DFT results

| crystal | space group | case | method | remark | result |
|---|---|---|---|---|---|
| amorphous In-Zn oxide (In:Zn = 1:3) | - | O atom (of a hydroxyl; neighbours Zn at 1.97 Å (which has 5 O), In at 2.10 Å (6 O); H at 1.011 Å; 1.01 Å from the defect) at interstitial H (charge +1; as a hydroxyl; nearest metals Zn at 2.3 Å, In at 2.5 Å, Zn at 2.7 Å, Zn at 2.7 Å and Zn at 2.8 Å) | LAK on r²SCAN geometries | such values missed their lab check; a learned potential made the glass; includes a lasting rearrangement of the glass | ¹⁷O quadrupole coupling constant (C_Q) -4.09 MHz; EFG asymmetry parameter η 0.53 |
| Ge4Se3S | P-1 | F on S's site, an ordered alloy | HSE06 | this method missed its lab check | (+/-) thermodynamic transition level above the valence band edge 1.02 eV; (+/-) thermodynamic transition level below the conduction band edge 0.46 eV |